[HSE06 on r2SCAN geometries] amorphous In-Ga oxide (In:Ga = 2:1), O atom (bonded to 2 In and 1 Ga at 1.81 to 2.18 Å), defect-free, quenched sample 1 (remark: such values missed their lab check; a learned potential made the glass): C_Q(¹⁷O) = 5.15 MHz
[LAK on r2SCAN geometries] amorphous InGaZnO4 of low density (5.24 g/cm³), O atom (bonded to 2 In, 1 Ga and 1 Zn at 1.87 to 2.56 Å), defect-free, quenched sample 5 (remark: such values missed their lab check; a learned potential made the glass): C_Q(¹⁷O) = 2.66 MHz
[r2SCAN] amorphous In-Ga-Zn oxide (In:Ga:Zn = 2:1:3), O atom (bonded to 1 In and 3 Zn at 1.96 to 2.17 Å), defect-free, quenched sample 2 (remark: such values missed their lab check; a learned potential made the glass): C_Q(¹⁷O) = -1.55 MHz, electric field gradient asymmetry parameter = 0.42
[LAK on r2SCAN geometries] a-InGaZnO (In:Ga:Zn = 2:2:1), O atom (bonded to 1 Ga and 2 Zn at 1.88 to 2.03 Å), pristine, quenched model 1 (remark: such values missed their lab check; a learned potential made the glass): C_Q(¹⁷O) = -3.13 MHz
[HSE06 on r2SCAN geometries] amorphous In-Ga oxide (In:Ga = 1:2), O atom (bonded to 1 In and 2 Ga; 3.96 Å from the defect) at an O vacancy holding one H (charge -1; as H on metal; the missing O was bonded to 2 In and 1 Ga; nearest metals Ga at 1.5 Å, In at 2.0 Å, In at 2.4 Å, Ga at 3.0 Å and Ga at 3.4 Å) (remark: such values missed their lab check; a learned potential made the glass; metals trap two of the electrons, and in HSE06 such forms are almost never as stable as charge +1): C_Q(¹⁷O) = -5.50 MHz
[r2SCAN] a-InGaZnO (In:Ga:Zn = 1:3:6), O atom (bonded to 1 Ga and 3 Zn; to 1 Ga and 2 Zn without the defect; 3.49 Å from the defect) at interstitial H (charge +1; as a hydroxyl; nearest metals Zn at 2.4 Å, Ga at 2.4 Å, Ga at 2.5 Å, Ga at 2.5 Å and Zn at 2.6 Å) (remark: such values missed their lab check; a learned potential made the glass; includes a lasting rearrangement of the glass; the sign means little, as η is near 1): C_Q(¹⁷O) = -3.48 MHz, electric field gradient asymmetry parameter = 0.92
[HSE06 on r2SCAN geometries] amorphous oxide of In and Zn in the atomic ratio 1:5, O atom (bonded to 1 In and 3 Zn at 1.90 to 2.22 Å), pristine, quenched model 1 (remark: such values missed their lab check; a learned potential made the glass; the sign means little, as η is near 1): C_Q(¹⁷O) = 3.01 MHz
[LAK on r2SCAN geometries] amorphous oxide of Ga and Zn in the atomic ratio 5:1, O atom (bonded to 4 Ga at 1.89 to 2.11 Å), pristine, quenched model 2 (remark: such values missed their lab check; a learned potential made the glass): C_Q(¹⁷O) = 2.67 MHz
[HSE06 on r2SCAN geometries] amorphous Ga2O3 (a-Ga2O3), O atom (bonded to 4 Ga; 2.92 Å from the defect) at an O vacancy holding two H (charge +2; as one H on metal and a hydroxyl; the missing O was bonded to 3 Ga; nearest metals Ga at 1.8 Å, Ga at 1.9 Å, Ga at 2.4 Å, Ga at 3.1 Å and Ga at 3.5 Å) (remark: such values missed their lab check; a learned potential made the glass): C_Q(¹⁷O) = 2.77 MHz
[LAK on r2SCAN geometries] amorphous In-Ga-Zn oxide (In:Ga:Zn = 1:1:4), O atom (bonded to 1 In and 3 Zn; 3.46 Å from the defect) at an O vacancy (charge 0; the missing O was bonded to 1 Ga and 2 Zn; nearest metals Zn at 1.5 Å, Ga at 1.6 Å, Zn at 1.8 Å, Zn at 3.4 Å and In at 3.6 Å) (remark: such values missed their lab check; a learned potential made the glass): C_Q(¹⁷O) = 2.23 MHz
[HSE06 on r2SCAN geometries] amorphous In-Ga-Zn oxide (In:Ga:Zn = 1:1:2), O atom (bonded to 2 In and 1 Ga; 3.17 Å from the defect) at an O vacancy (charge 0; the missing O was bonded to 1 In, 1 Ga and 2 Zn; nearest metals Zn at 1.8 Å, Ga at 2.1 Å, In at 2.5 Å, Zn at 2.6 Å and Zn at 2.9 Å) (remark: such values missed their lab check; a learned potential made the glass): C_Q(¹⁷O) = 3.91 MHz
[r2SCAN] amorphous oxide of Ga and Zn in the atomic ratio 1:5, O atom (bonded to 4 Zn at 1.89 to 2.19 Å), pristine, quenched model 1 (remark: such values missed their lab check; a learned potential made the glass): C_Q(¹⁷O) = -3.22 MHz, electric field gradient asymmetry parameter = 0.69
[LAK on r2SCAN geometries] amorphous In-Zn oxide (In:Zn = 1:1), O atom (bonded to 2 In and 2 Zn; 2.81 Å from the defect) at interstitial H (charge +1; as a hydroxyl; nearest metals In at 2.5 Å, In at 2.6 Å, In at 2.9 Å, In at 3.2 Å and Zn at 3.2 Å) (remark: such values missed their lab check; a learned potential made the glass; includes a lasting rearrangement of the glass): C_Q(¹⁷O) = -1.94 MHz
[HSE06 on r2SCAN geometries] a-InGaZnO (In:Ga:Zn = 3:1:1), O atom (bonded to 2 In and 1 Ga; 2.41 Å from the defect) at interstitial H (charge -1; as a hydroxyl; nearest metals Ga at 2.3 Å, In at 2.5 Å, In at 2.5 Å, In at 2.8 Å and Ga at 2.9 Å) (remark: such values missed their lab check; a learned potential made the glass; it may ionize in a larger cell; metals trap two of the electrons, and in HSE06 such forms are almost never as stable as charge +1; includes a lasting rearrangement of the glass; the sign means little, as η is near 1): C_Q(¹⁷O) = -5.21 MHz
[HSE06 on r2SCAN geometries] amorphous oxide of Ga and Zn in the atomic ratio 2:1, O atom (bonded to 2 Ga and 1 Zn; 2.79 Å from the defect) at an O vacancy holding two H (charge 0; as two H on metals; the missing O was bonded to 3 Ga; nearest metals Ga at 1.6 Å, Ga at 2.2 Å, Ga at 3.1 Å, Zn at 3.2 Å and Ga at 3.3 Å) (remark: such values missed their lab check; a learned potential made the glass): C_Q(¹⁷O) = 5.01 MHz
[LAK on r2SCAN geometries] a-InGaZnO (In:Ga:Zn = 5:1:3), O atom (bonded to 2 In and 2 Zn at 1.86 to 2.28 Å), pristine, quenched model 1 (remark: such values missed their lab check; a learned potential made the glass): C_Q(¹⁷O) = 3.09 MHz